{"formula": "Pd3S", "sg": "Cmcm", "case": "-1.5% uniaxial strain along [100]", "xc": "HISS", "theoretical VBM–CBM gap [eV]": 0.0}
{"formula": "VZnGa2", "sg": "I-4m2", "xc": "DFT-HSE06", "density of states N(E) averaged over approximately E_F ± 0.2 eV [states/eV per atom]": 0.295, "average Fermi velocity [10⁵ m/s]": 6.785}
{"formula": "ordered GaSe0.5S0.5", "sg": "P21/m, monoclinic", "xc": "r2SCANh", "theoretical minimum direct band gap [eV]": 2.237}
{"formula": "ordered Ga0.2Al0.8As0.2Sb0.8", "sg": "Imm2, orthorhombic", "case": "pressurized to 3 GPa", "xc": "TASK", "harmonic average of the effective mass of holes over crystal directions [m_0]": 0.231}
{"formula": "tetradecafluoropentacene", "sg": "C2/m, monoclinic", "case": "pressurized to 2 GPa", "xc": "HSE06+D3", "maximum first-shell C–neighbour separation r_max [Å]": 1.402}
{"formula": "CsScMnI6", "sg": "P312", "case": "-1.5% biaxial strain in the (0001) plane", "xc": "WC", "maximum atom-resolved spin moment [μ_B]": 4.377}
{"formula": "WNi2Ga", "sg": "P4/mmm, tetragonal", "xc": "MACE-MPA-0 (machine-learned potential)", "V/N [Å^3/atom]": 13}
{"formula": "HfTaNb2Ni4Si8", "sg": "I4mm, tetragonal", "case": "ferromagnetic", "xc": "DFT-PBEsol", "net magnetic moment μ [μB per atom]": 0.0}
{"formula": "LiAgNaTaTe4", "sg": "P222, orthorhombic", "case": "at the lattice parameters of LiAgCuTaTe4", "xc": "DFT-r2SCAN", "theoretical minimum direct band gap [eV]": 1.083}
{"formula": "C12H10I2ZnN2O4", "sg": "P-1, triclinic", "xc": "vdW-DF-C09", "remark": "doubtful: it includes the strain energy of another functional's geometry", "E_f [eV per atom]": -0.3}
{"formula": "Ba2SnTe3", "sg": "C2/c, monoclinic", "case": "(001) plane strained biaxially by -0.75%", "xc": "DFT-HSE06", "maximum first-shell Ba–neighbour separation r_max [Å]": 3.516, "out-of-plane strain normal to (001) [%]": 0.489}
{"formula": "ZrMoWO8", "sg": "Cm", "case": "at 3 GPa", "xc": "DFT-PBEsol", "harmonic average of the effective mass of holes over crystal directions [m_0]": 1.859}